crystal	theory	remark	reaction energy with each species adsorbed separately [eV]
surface reaction HI(ads) → H(ads) + I(ads) on Co/Si-terminated CoSi$_{2}$(110)	rev-vdW-DF2	not checked against measurements	-1.24